Computed values

When a hydroxyl's O at interstitial H (charge +1) in a-InGaO (In:Ga = 3:1) is calculated with LAK on r2SCAN geometries (remark: such values missed their lab check; a learned potential made the glass; some sites aren't minima in HSE06; some sites include a lasting rearrangement of the glass), the average magnitude of C_Q = e²qQ/h for ¹⁷O across 33 sites is 5.58 MHz, the smallest magnitude of C_Q = e²qQ/h for ¹⁷O among 33 sites is 3.79 MHz, the ¹⁷O C_Q magnitude (max of 33 sites) is 7.16 MHz, the 1σ variation over 33 sites in the unsigned ¹⁷O NMR quadrupolar coupling C_Q is 0.85 MHz, the average absolute ¹⁷O quadrupole coupling constant C_Q for the 9 sites where O is bonded to 2 In and 1 Ga is 5.50 MHz and the average absolute quadrupolar coupling constant C_Q of O-17, 17 sites bonded to 3 In is 5.43 MHz.
When the O atom (of those within 4 Å) whose 1s level changes most at an O vacancy (charge +2) in amorphous InGaZnO_x (In/Ga/Zn molar ratio 1/3/2) is calculated with DFT (r2SCAN) (remark: such values missed their lab check; a learned potential made the glass; some sites include a lasting rearrangement of the glass), the average absolute ¹⁷O quadrupole coupling constant C_Q for the 5 sites where O is bonded to 1 In and 2 Ga is 5.86 MHz, the size of the quadrupole coupling C_Q of ¹⁷O, mean over the 6 sites where it's bonded to 1 In, 2 Ga and 1 Zn is 2.67 MHz, the size of the quadrupole coupling C_Q of ¹⁷O, mean over the 3 sites where it's bonded to 1 In, 1 Ga and 1 Zn is 5.50 MHz and the size of the quadrupole coupling C_Q of ¹⁷O, mean over the 3 sites where it's bonded to 1 In, 1 Ga and 2 Zn is 3.07 MHz.
When the O atom (of those within 4 Å) whose 1s level changes most at interstitial H (charge -1) in amorphous In-Ga oxide (In:Ga = 2:1) is calculated with DFT (r2SCAN) (remark: such values missed their lab check; a learned potential made the glass; some sites aren't minima in HSE06; some sites include a lasting rearrangement of the glass; most sites probably have a lower form), the average magnitude of C_Q = e²qQ/h for ¹⁷O across 32 sites is 3.93 MHz, the smallest magnitude of C_Q = e²qQ/h for ¹⁷O among 32 sites is 1.67 MHz, the ¹⁷O C_Q magnitude (max of 32 sites) is 6.79 MHz, the 1σ variation over 32 sites in the unsigned ¹⁷O NMR quadrupolar coupling C_Q is 1.41 MHz, the average absolute ¹⁷O quadrupole coupling constant C_Q for the 10 sites where O is bonded to 2 In and 1 Ga is 4.69 MHz and the average absolute ¹⁷O quadrupole coupling constant C_Q for the 3 sites where O is bonded to 2 In and 2 Ga is 2.32 MHz.
We ran HSE06 on r2SCAN geometries on the O atom (of those within 4 Å) whose 1s level changes most at an O vacancy holding one H (charge +1) in amorphous InGaZnO_x (In/Ga/Zn molar ratio 1/4/1) (remark: such values missed their lab check; a learned potential made the glass; some sites include a lasting rearrangement of the glass) and found that its average magnitude of C_Q = e²qQ/h for ¹⁷O across 24 sites is 5.03 MHz, its smallest magnitude of C_Q = e²qQ/h for ¹⁷O among 24 sites is 2.48 MHz, its ¹⁷O C_Q magnitude (max of 24 sites) is 6.86 MHz, its 1σ variation over 24 sites in the unsigned ¹⁷O NMR quadrupolar coupling C_Q is 1.22 MHz, its average absolute ¹⁷O quadrupole coupling constant C_Q for the 3 sites where O is bonded to 2 Ga and 1 Zn is 5.03 MHz and its average absolute quadrupolar coupling constant C_Q of O-17, 9 sites bonded to 3 Ga is 5.90 MHz.
When the O atom (of those within 4 Å) whose 1s level changes most at an O vacancy holding one H (charge +1) in amorphous InGaZnO_x (In/Ga/Zn molar ratio 2/1/1) is calculated with LAK on r2SCAN geometries (remark: such values missed their lab check; a learned potential made the glass; some sites include a lasting rearrangement of the glass), the average magnitude of C_Q = e²qQ/h for ¹⁷O across 24 sites is 2.85 MHz, the smallest magnitude of C_Q = e²qQ/h for ¹⁷O among 24 sites is 0.56 MHz, the ¹⁷O C_Q magnitude (max of 24 sites) is 5.73 MHz and the 1σ variation over 24 sites in the unsigned ¹⁷O NMR quadrupolar coupling C_Q is 1.27 MHz.
When a hydroxyl's O at interstitial H (charge -1; with two electrons trapped on metals) in amorphous InGaZnO_x (In/Ga/Zn molar ratio 5/1/6) is calculated with HSE06 on r2SCAN geometries (remark: such values missed their lab check; a learned potential made the glass; most sites may ionize in a larger cell; some sites aren't minima in HSE06; most sites include a lasting rearrangement of the glass; most sites are probably less stable than at charge +1), the average magnitude of C_Q = e²qQ/h for ¹⁷O across 31 sites is 5.51 MHz, the smallest magnitude of C_Q = e²qQ/h for ¹⁷O among 31 sites is 2.80 MHz, the ¹⁷O C_Q magnitude (max of 31 sites) is 7.03 MHz, the 1σ variation over 31 sites in the unsigned ¹⁷O NMR quadrupolar coupling C_Q is 1.11 MHz, the average absolute ¹⁷O quadrupole coupling constant C_Q for the 6 sites where O is bonded to 2 In and 1 Zn is 4.90 MHz and the size of the quadrupole coupling C_Q of ¹⁷O, mean over the 4 sites where it's bonded to 1 In, 1 Ga and 1 Zn is 6.06 MHz.
We ran HSE06 on r2SCAN geometries on the O atom (of those within 4 Å) whose 1s level changes most at interstitial H (charge -1) in amorphous InGaZnO_x (In/Ga/Zn molar ratio 3/1/2) (remark: such values missed their lab check; a learned potential made the glass; some sites aren't minima in HSE06; some sites include a lasting rearrangement of the glass; most sites probably have a lower form) and found that its average magnitude of C_Q = e²qQ/h for ¹⁷O across 28 sites is 4.04 MHz, its smallest magnitude of C_Q = e²qQ/h for ¹⁷O among 28 sites is 1.50 MHz, its ¹⁷O C_Q magnitude (max of 28 sites) is 6.56 MHz and its 1σ variation over 28 sites in the unsigned ¹⁷O NMR quadrupolar coupling C_Q is 1.20 MHz.
When a hydroxyl's O at interstitial H (charge +1) in amorphous InGaZnO4 is calculated with DFT (r2SCAN) (remark: such values missed their lab check; a learned potential made the glass; some sites aren't minima in HSE06; some sites include a lasting rearrangement of the glass), the average absolute ¹⁷O quadrupole coupling constant C_Q for the 12 sites where O is bonded to 1 In and 2 Zn is 5.18 MHz.
When the O atom (of those within 4 Å) whose 1s level changes most at an O vacancy (charge +2) in amorphous InGaZnO_x (In/Ga/Zn molar ratio 4/2/3) is calculated with DFT (r2SCAN) (remark: such values missed their lab check; a learned potential made the glass; some sites aren't minima in HSE06; some sites include a lasting rearrangement of the glass), the average magnitude of C_Q = e²qQ/h for ¹⁷O across 24 sites is 3.42 MHz, the smallest magnitude of C_Q = e²qQ/h for ¹⁷O among 24 sites is 1.35 MHz, the ¹⁷O C_Q magnitude (max of 24 sites) is 5.88 MHz, the 1σ variation over 24 sites in the unsigned ¹⁷O NMR quadrupolar coupling C_Q is 1.40 MHz, the size of the quadrupole coupling C_Q of ¹⁷O, mean over the 5 sites where it's bonded to 2 In, 1 Ga and 1 Zn is 2.19 MHz and the average absolute quadrupolar coupling constant C_Q of O-17, 3 sites bonded to 3 In is 5.24 MHz.
When a hydroxyl's O at interstitial H (charge +1) in Ga2O3 in the amorphous phase is calculated with DFT (r2SCAN) (remark: such values missed their lab check; a learned potential made the glass; some sites include a lasting rearrangement of the glass), the average magnitude of C_Q = e²qQ/h for ¹⁷O across 31 sites is 6.22 MHz, the smallest magnitude of C_Q = e²qQ/h for ¹⁷O among 31 sites is 3.11 MHz, the ¹⁷O C_Q magnitude (max of 31 sites) is 8.16 MHz, the 1σ variation over 31 sites in the unsigned ¹⁷O NMR quadrupolar coupling C_Q is 1.07 MHz, the average absolute quadrupolar coupling constant C_Q of O-17, 26 sites bonded to 2 Ga is 6.52 MHz and the average absolute quadrupolar coupling constant C_Q of O-17, 5 sites bonded to 3 Ga is 4.69 MHz.
We ran HSE06 on r2SCAN geometries on the O atom (of those within 4 Å) whose 1s level changes most at interstitial H (charge -1) in a-GaZnO (Ga:Zn = 5:1) (remark: such values missed their lab check; a learned potential made the glass; some sites include a lasting rearrangement of the glass; most sites probably have a lower form) and found that its average magnitude of C_Q = e²qQ/h for ¹⁷O across 32 sites is 5.02 MHz, its smallest magnitude of C_Q = e²qQ/h for ¹⁷O among 32 sites is 2.62 MHz, its ¹⁷O C_Q magnitude (max of 32 sites) is 6.53 MHz, its 1σ variation over 32 sites in the unsigned ¹⁷O NMR quadrupolar coupling C_Q is 1.13 MHz, its average absolute ¹⁷O quadrupole coupling constant C_Q for the 8 sites where O is bonded to 2 Ga and 1 Zn is 5.37 MHz and its average absolute quadrupolar coupling constant C_Q of O-17, 18 sites bonded to 3 Ga is 5.32 MHz.